Computed values

Q: What does LDA give for the neutral In<sub>i</sub> defect in Al<sub>3</sub>As<sub>3</sub>InSb (R3m, no. 160) (relative to the pure elements, supercell of 32 atoms) (remark: doubtful: it includes the strain energy of another functional's geometry)?
A: The defect formation energy is 2.3 eV.